Simulation summary

With r2SCAN+rVV10, we obtain for NiAlGe in F-43m a V/N of 14.5 Å³ per atom.